DFT results

formula & case & method & remark & log10 of the equilibrium fractional coverage by the intact molecule, ignoring reactions (250 °C) \\
\hline
amorphous SiO$_{2}$ with 4.1×10¹⁴ OH/cm² & tetrakis(dimethylamido)hafnium adsorbed on a full inhibitor layer of tris(dimethylamino)(methyl)silane (bound by SiMe(NMe2)3 + H* → SiC5H15N2* + C2H7N; 1.4 per nm²), 10 Pa gas pressure, 1.45 nm² cell & transition-state theory on ωB97M-V//r2SCAN+rVV10 & not checked against measurements; one patch of a glass that a learned potential made; the slab has a lower form; with estimated vibrations & -6.0 \\
amorphous Si$_{3}$N$_{4}$ with 4.3×10¹⁴ cm⁻² NH$_{2}$ and 4.3×10¹⁴ cm⁻² NH & dicarbonyl(methylcyclopentadienyl)(nitrosyl)molybdenum adsorbed on a full inhibitor layer of acetic acid (bound by AcOH + NH2* → C2H3O2* + NH3; 4.3 per nm²), less one molecule per cell,, 10 Pa gas pressure, 1.16 nm² cell & transition-state theory on rev-vdW-DF2//r2SCAN+rVV10 & not checked against measurements; one patch of a glass that a learned potential made; the slab has a lower form; with estimated vibrations & -7.9 \\